DFT results

rocksalt ScP, (110) surface, terminated by half a plane of ScP, with ScP beneath / DFT-r2SCAN / outer atoms move out from slab middle (Sc) -0.25 Å / outer atoms move out from slab middle (P) 0.00 Å
Nb4NiSi [#124], (101) surface, terminated by 2 Nb, with NiSi beneath / DFT-r2SCAN / outer atoms move out from slab middle (Nb) -0.21 Å
TmCuGe [P63/mmc], (10-10) surface, ending in CuGe over 2 Tm / DFT-r2SCAN / outer atoms move out from slab middle (Cu) -0.04 Å / outer atoms move out from slab middle (Ge) 0.02 Å
Cu3Al [#59], (100) surface, Cu3Al-terminated, with Cu3Al beneath / DFT-r2SCAN / outer atoms move out from slab middle (Cu) -0.01 Å / outer atoms move out from slab middle (Al) 0.08 Å
La2Mg4IrPd [#38], (010) surface, La2Mg4IrPd-terminated, with La2Mg4IrPd beneath / DFT-r2SCAN / outer atoms move out from slab middle (La) -0.10 Å / outer atoms move out from slab middle (Pd) -0.20 Å / outer atoms move out from slab middle (Ir) -0.33 Å
FeSb2O6 [#136], (001) surface, terminated by half a plane of FeO2, with SbO2 beneath / DFT-r2SCAN / outer atoms move out from slab middle (Fe) -0.35 Å / outer atoms move out from slab middle (O) -0.16 Å
MgMnRh4Ga2 [#123], (101) surface, terminated by half a plane of MgMn, with 2 Rh beneath / DFT-r2SCAN / outer atoms move out from slab middle (Mn) -0.09 Å / outer atoms move out from slab middle (Mg) 0.01 Å
Sn3(PO4)2 [#14], (10-2) surface, O-terminated, with O and 2 Sn beneath / DFT-r2SCAN / outer atoms move out from slab middle (O) 0.10 Å
γ-Ni31Si12, (10-10) surface, Ni-terminated, with Ni2Si beneath / DFT-r2SCAN / outer atoms move out from slab middle (Ni) -0.34 Å
LaMoO4 [C2/c], (11-1) surface, ending in half a plane of O over Mo, O, O, La, O, O, La, O, O, Mo, 2 O and Mo / r2SCAN+U / outer atoms move out from slab middle (O) 0.51 Å
Sc6GeS4 [Cmcm], (100) surface, ending in Sc6GeS4 over Sc6GeS4 / DFT-r2SCAN / outer atoms move out from slab middle (S) 0.07 Å / outer atoms move out from slab middle (Ge) -0.01 Å
Li2CdSiS4 [#31], (120) surface, Li-terminated, with S, Cd, half a plane of S and S beneath / DFT-r2SCAN / outer atoms move out from slab middle (Li) -0.28 Å
yavapaiite-type BaGe(PO4)2 [C2/m], (11-2) surface, ending in O over O and 2 O / DFT-r2SCAN / outer atoms move out from slab middle (O) -0.12 Å
La5Ge2C2 [#55], (100) surface, La-terminated, with La and GeC beneath / DFT-r2SCAN / outer atoms move out from slab middle (La) -0.11 Å
ZrOS [#198], (210) surface, O-terminated, with O and S beneath / DFT-r2SCAN / outer atoms move out from slab middle (O) -0.14 Å
CdInSbTe [#160], (11-20) surface, CdInSbTe-terminated, with CdInSbTe beneath / r2SCAN+rVV10 / outer atoms move out from slab middle (Te) 0.17 Å / outer atoms move out from slab middle (In) -0.59 Å / outer atoms move out from slab middle (Sb) 0.35 Å / outer atoms move out from slab middle (Cd) -0.56 Å
chiolite (Na5Al3F14), (100) surface, terminated by half a plane of F, with 2 Na beneath / DFT-r2SCAN / outer atoms move out from slab middle (F) 0.04 Å
LaRhS3 [#62], (100) surface, terminated by half a plane of S, with La beneath / DFT-r2SCAN / outer atoms move out from slab middle (S) 0.11 Å
DyCrB4 [#55], (010) surface, terminated by 2 B, with Dy beneath / DFT-r2SCAN / outer atoms move out from slab middle (B) -0.12 Å
Ca6Ga2O [#14], (010) surface, Ca-terminated, with Ca and Ga beneath / DFT-r2SCAN / outer atoms move out from slab middle (Ca) -0.23 Å
Ti2CS [#194], (10-10) surface, terminated by S (out of Ti2S), with 2 Ti (out of Ti2S) and 2 C beneath / DFT-r2SCAN / outer atoms move out from slab middle (S) 0.07 Å
La2Ti2SiO9 [#12], (010) surface, terminated by Ti (out of TiO4), with 4 O (out of TiO4) and O beneath / DFT-r2SCAN / outer atoms move out from slab middle (Ti) -0.22 Å
BiMnGeO5 [#15], (001) surface, terminated by half a plane of Mn, with O beneath / r2SCAN+U / outer atoms move out from slab middle (Mn) -1.79 Å
CsTa3O6(SeO3)2 [#164], (10-12) surface, O-terminated, with O and Se beneath / DFT-r2SCAN / outer atoms move out from slab middle (O) 0.33 Å
LaAuGe [P63mc], (10-10) surface, ending in Au (out of AuGe) over Ge (out of AuGe) and 2 La / DFT-r2SCAN / outer atoms move out from slab middle (Au) -0.40 Å
Sc3SnC [Pm-3m], (110) surface, ending in half a plane of Sc over ScSnC / DFT-r2SCAN / outer atoms move out from slab middle (Sc) -0.28 Å
cubic GaAs, (110) surface, GaAs-terminated, with GaAs beneath / DFT-r2SCAN / outer atoms move out from slab middle (Ga) -0.45 Å / outer atoms move out from slab middle (As) 0.23 Å
layered perovskite Sr2IrO4, (101) surface, O-terminated, with SrO and Ir beneath / DFT-r2SCAN / outer atoms move out from slab middle (O) 0.12 Å
Sr3Sn2O7 [I4/mmm], (001) surface, ending in O over Sr / DFT-r2SCAN / outer atoms move out from slab middle (O) -0.01 Å
La3BeInS7 [#173], (10-10) surface, terminated by half a plane of In, with S beneath / DFT-r2SCAN / outer atoms move out from slab middle (In) -0.47 Å
C12H12HoNaO12 [#20], (021) surface, terminated by HO (out of CHO2), with O, half a plane of O, CO (out of CHO2) and C2H2 beneath / r2SCAN+rVV10 / outer atoms move out from slab middle (H) 0.54 Å / outer atoms move out from slab middle (O) 0.09 Å
Mg3GeN [#221], (111) surface, terminated by half a plane of N, with Mg3Ge beneath / DFT-r2SCAN / outer atoms move out from slab middle (N) -1.92 Å